First-principles data

crystal  symmetry  system  functional  remark  result
Cl atom loss from gaseous ZrF₃Cl to form ZrF₃  -  -  r2SCAN-D4//ωB97X-D3(BJ)  not checked against measurements  bond dissociation energy at 0 K 5.12 eV
an isolated pair of neutral K and Mo atoms  -  lowest electronic state found, spin-unrestricted  scalar-relativistic r2SCAN  -  mean-square total spin ⟨S²⟩ at a distance of 1.2 Å 3.76; mean-square total spin ⟨S²⟩ at a distance of 1.3 Å 3.76; mean-square total spin ⟨S²⟩ at a distance of 1.4 Å 3.76; mean-square total spin ⟨S²⟩ at a distance of 1.5 Å 3.77; mean-square total spin ⟨S²⟩ at a distance of 1.6 Å 3.78; mean-square total spin ⟨S²⟩ at a distance of 1.8 Å 8.79
O vacancy near the interface of monoclinic-phase HfO₂(001) on an amorphous SiO₂ layer  -  3.5 Å into the amorphous SiO2 from interface 2, at a site bonded to 2 Si, Fermi level at the VBM of monoclinic HfO2, against O2 molecules  HISS  one site in one model; includes a wider rearrangement of the stack; not checked against measurements  defect formation energy in charge state +2 0.18 eV
CFO on W(110)  -  -  rev-vdW-DF2  -  nearest-neighbour O_ads–W_surf distance 2.10 Å; nearest-neighbour C_ads–W_surf distance 2.14 Å; oxygen–carbon bond length in the adsorbate 1.40 Å; carbon–fluorine bond length in the adsorbate 1.37 Å
extra rhodium atom in amorphous hydrogenated silicon carbide (a-SiC:H) with H content of 42%  -  net charge -1, Fermi energy at midgap, cell average over ground-state sites  PBEsol on r2SCAN geometries  not checked against measurements; the glass is a bond-switching model  solution energy with bulk rhodium as the reference state 0.63 eV; solution energy referenced to the isolated Rh atom -6.05 eV
amorphous In-Ga-O with In:Ga = 1:1  -  O atom (bonded to 2 In and 1 Ga; 2.67 Å from the defect) at interstitial H (charge -1; as a hydroxyl; nearest metals In at 2.4 Å, Ga at 2.5 Å, In at 2.5 Å, In at 2.7 Å and Ga at 3.0 Å)  r2SCAN  such values missed their lab check; a learned potential made the glass; metals trap two of the electrons, and in HSE06 such forms are almost never as stable as charge +1; includes a lasting rearrangement of the glass  ¹⁷O quadrupolar coupling constant C_Q 4.47 MHz; EFG tensor asymmetry 0.24
clean Si(001)-2×1  -  reaction SiHCl3(g) → SiCl3* + H* (dissociative adsorption) at the two atoms of one dimer (bare Ge and bare Ge), 2.36 nm² cell  r2SCAN+rVV10  -  change in activation energy on including ZPE, with the adsorbed state as the initial state -0.05 eV; ΔE_ZPE of the TS with respect to the separated reactants -0.04 eV; zero-point energy correction to the adsorption energy before reaction 0.01 eV; zero-point correction to ΔE_rxn, from the separated reactants to the product 0.00 eV
amorphous SiO2 with 4.1 OH per nm²  -  reaction O-H* + MoO2Cl2 → O-MoO2Cl* + HCl at a full inhibitor layer of 1,2,4-triazole (bound by triazole + OH* → C2H2N3* + H2O; 3.4 per nm²), less one molecule per cell,, 1.45 nm² cell  optB88-vdW//r2SCAN+rVV10  not checked against measurements; one patch of a glass that a learned potential made; the slab has a lower form  saddle-point energy relative to the isolated reactants -0.22 eV; barrier height measured from the adsorbed state 0.87 eV; energy of the separated products relative to the separated reactants 0.03 eV
brookite TiO2 with 4 Al for Ti and 4 Ta for Ti in 8 formula units  -  stress-free, lowest-energy arrangement identified  PBEsol  the same calculation in r2SCAN+rVV10 missed its lab check; these methods wrongly put other TiO2 phases below rutile; the brookite cell's phonons weren't tested  ΔE vs. rutile -28.2 meV per formula unit
Re segregant at the N-terminated Mo(110)/WC-type TaN(0001) coincidence interface  -  solute coverage 1 atom per 1.05 nm², 15:14 coincidence cell, 0.4° rotation, TaN strained 1.4% and -0.7%  r2SCAN  not checked against measurements; an idealized interface, with no sites tried inside the TaN; the fracture surfaces are metastable; may not be fully relaxed  solute free-surface segregation energy, Mo fracture surface vs bulk Mo substitutional site (negative if favourable) -0.11 eV
α-Al2O3  R-3c  interstitial F  r2SCAN with HSE06 band edges  a lower state may be missing; the carriers may be the host's own; a charge may not be stable  maximum stable charge state, q_max 3 e
CO adsorbed on a free monolayer of MoS2  -  coverage 0.72 per nm², intact  HSE06-D3//r2SCAN+rVV10  not checked against measurements  adsorbate binding energy E_b (more negative = stronger binding) -0.16 eV
isolated system of one neutral chlorine atom and one neutral vanadium atom  -  b = 0 trajectory on the lowest electronic state found, as a function of relative translational energy  scalar-relativistic MP2  not checked against measurements; less sure, as one determinant describes the pair poorly  r_min at 1 eV 1.620 Å; r_min at 3 eV 1.552 Å; r_min at 1000 eV 0.4683 Å
a shorted capacitor of tetragonal (P4mm) BaTiO3 (001) between SrO-ended SrRuO3(001) electrodes  -  17 cation planes thick, ending in TiO2, at -2% biaxial strain, cubic perovskite SrRuO3 strained to fit the film, abrupt single-domain model  LDA on r2SCAN+rVV10 geometries  the same calculation in r2SCAN+rVV10 missed its lab check; sensitive to spin; a band edge is near the Fermi level in r2SCAN+rVV10, so carriers may spill into the film; includes any change in the interface's bonding  change in electron barrier height on polarisation reversal (pointing away from the electrode minus towards it) 1.10 eV
Σ51 (772)[1-10] symmetric tilt grain boundary in bcc Mo  -  -  r2SCAN  not checked against measurements  ideal work of separation 4.40 J/m^2
gas-phase dissociative attachment (e + YCl₃(AsH₃) → AsH₃ + YCl₃⁻)  -  -  PBE0-D3(BJ)//ωB97X-D3(BJ)  not checked against measurements  thermochemical onset at 0 K -0.79 eV